Computed values

orthorhombic AlAuHo (Pnma, no. 62) by r2SCAN -> enthalpy of formation -0.89 eV atom⁻¹